Computed values

formula  space group  system  method  remark  result
Au1 Co4 Cu5 Hf6  Amm2  uniaxial ε_[001] = -2.4%, ε<sub>⊥</sub> = 0  r2SCAN+rVV10  -  N(E) within ~0.4 eV of E<sub>F</sub> 0.687 states/eV per atom; energy relative to the unstrained structure 6.608 meV/atom; axial stress under uniaxial loading (tensile positive) -5.689 GPa
Hf3TiRh4Si4  Pm  -  r2SCAN+SOC  -  N(E) within ~0.4 eV of E<sub>F</sub> 0.607 states/eV per atom
As2 Cu4 Sc1  P4<sub>2</sub>/mnm  -  PBEsol  -  N(E) within ~0.4 eV of E<sub>F</sub> 0.315 states/eV per atom
CrAu2  I4/mmm  -1.2% uniaxial strain along [001]  LDA  -  N(E) within ~0.4 eV of E<sub>F</sub> 0.740 states/eV per atom; largest single-site spin moment (m<sub>max</sub>) 3.245 μ_B; magnetocrystalline anisotropy energy (MAE, easy axis positive) -0.018 meV/atom; K<sub>u</sub> -0.180 MJ/m³; orbital magnetic moment of the most magnetic element -0.045 μ_B; energy relative to the unstrained structure 1.324 meV/atom
In2 Se3 Y7  C2/m  (001) in-plane biaxial strain of -1.5%  r²SCAN  doubtful: the average over energy may be far from the value at the Fermi level itself, and can even change the other way  N(E) within ~0.4 eV of E<sub>F</sub> 0.761 states/eV per atom
Ru1 Sc1 Ti1  Pmmm  -  r²SCAN  -  N(E) within ~0.4 eV of E<sub>F</sub> 0.849 states/eV per atom
In2 O1 Y4  P2<sub>1</sub>/m  (001) in-plane biaxial strain of -1%  SOGGA11  -  N(E) within ~0.4 eV of E<sub>F</sub> 0.596 states/eV per atom
TlSe-type In<sub>0.5</sub>Ga<sub>0.5</sub>Se  -  initial structure: I4cm  WC  -  N(E) within ~0.4 eV of E<sub>F</sub> 0.142 states/eV per atom; ΔE relative to I4/mcm -21.92 meV/atom
C<sub>10</sub>H<sub>6</sub>Br<sub>2</sub>AgI<sub>4</sub>N<sub>2</sub>  P-1  P = 3 GPa  r2SCAN+D3(BJ)-ATM  doubtful: the average over energy may be far from the value at the Fermi level itself, and can even change the other way  N(E) within ~0.4 eV of E<sub>F</sub> 0.118 states/eV per atom
Ga1 N4 Ti8  I4/m  -  r²SCAN  -  N(E) within ~0.4 eV of E<sub>F</sub> 0.512 states/eV per atom
Ba1 Cu1 F2 O2 Sr1  Cmcm  -  r2SCAN-L  -  N(E) within ~0.4 eV of E<sub>F</sub> 0.135 states/eV per atom
Al2 Co3 Ga2 Mn1  P4/mmm  P4/mmm configuration, 17% heteroatomic pairs  PBEsol  -  N(E) within ~0.4 eV of E<sub>F</sub> 0.506 states/eV per atom; spin polarisation in the vicinity of the Fermi level -3.85 %; largest single-site spin moment (m<sub>max</sub>) 2.267 μ_B; E − E(P4/mmm order, 8% unlike pairs) -21.55 meV/atom
Ba3 Fe2 Se9 Sr1  P3m1  P = 6 GPa  r²SCAN  not the ground state  N(E) within ~0.4 eV of E<sub>F</sub> 0.558 states/eV per atom; spin polarisation in the vicinity of the Fermi level 4.13 %; largest single-site spin moment (m<sub>max</sub>) 3.265 μ_B
ordered Cu<sub>5</sub>Al<sub>0.5</sub>In<sub>0.5</sub>  P-62m  -  optB88-vdW  -  N(E) within ~0.4 eV of E<sub>F</sub> 0.278 states/eV per atom
In3 Ni4 Sn3  P2/c  -  N12  -  N(E) within ~0.4 eV of E<sub>F</sub> 0.406 states/eV per atom
Al4 Co4 Ta1 Ti3  Pmm2  (001) in-plane biaxial strain of -0.5%  PBEsol  -  N(E) within ~0.4 eV of E<sub>F</sub> 0.991 states/eV per atom; energy relative to the unstrained structure 0.382 meV/atom; average in-plane stress (σ<sub>xx</sub> + σ<sub>yy</sub>)/2 (tensile > 0) -1.026 GPa